Calculated properties

Task: estimate the HSE06 result for Rb2PtP2 (space group Cmcm).
Answer: calculated bandgap 1.4 eV

Task: estimate the r²SCAN result for orthorhombic Sc2Cu2Ge3 (space group Cmcm, No. 63).
Answer: nearest-neighbour Cu–Ge distance 2.38 Å and nearest-neighbour Sc–Ge distance 2.83 Å